Calculated properties

BaCF [C2/m] by LDA (remark: doubtful: it includes the strain energy of another functional's geometry) => formation enthalpy -1.92 eV atom⁻¹
BeCuAgGeSe4 [I-4] by PBEsol => formation enthalpy -0.29 eV atom⁻¹